First-principles data

Crystal & Case & Functional & Remark & Result \\
\hline
2×1-reconstructed Si(100) slab with both atoms of every dimer singly Cl-terminated & surface Si atom (bonded to Cl and 2 Si, and to Cl of the adsorbate; 1.6 Å below the adsorbate-free surface's top heavy atom) beside reacted Cl2 (split into 2 × Cl (on Si)), coverage 0.85 per nm² & r²SCAN ΔSCF on r²SCAN+rVV10 geometries & other products may be lower & Si 2p3/2 XPS peak position on a binding-energy scale zeroed at the adsorbate-free surface's vacuum level and calibrated with one measured line 106.97 eV; Si 2p3/2 core-level shift with respect to the substrate line 2.04 eV; initial-state contribution to the Si 2p3/2 core-level shift relative to the substrate peak 1.83 eV; Si 2p3/2 final-state shift vs. the substrate line 0.21 eV \\
α-quartz SiO2(0001) with 9.7 F per nm² & surface Si atom (bonded to 2 F and 2 O; 1.3 Å below the surface's top heavy atom; one of 7 alike) & r²SCAN ΔSCF on r²SCAN+rVV10 geometries & its lab check passed, but had no case like this & Si 2p3/2 binding energy (referenced to the vacuum level, calibrated to one measured line) 110.36 eV; Si 2p3/2 core-level shift with respect to the substrate line 0.68 eV; initial-state contribution to the Si 2p3/2 core-level shift relative to the substrate peak 0.13 eV; Si 2p3/2 final-state shift vs. the substrate line 0.55 eV \\